{"compound": "HfO2 on Ga-terminated GaAs(001)", "system": "mean line of the regular Ga atoms inside the GaAs in a stack", "method": "PBEsol on HSE06 geometries", "remark": "one small model of the interface", "standard deviation of per-atom Ga 2p shifts in the initial-state approximation [eV]": 0.05}